Calculated properties

When the neutral Cu interstitial in SnGe3Si2N8 (Pm) (supercell of 28 atoms) is calculated with LDA, the theoretical maximum gap around the Fermi energy is 1.156 eV and the theoretical electronic gap between occupied and empty levels is 0.209 eV.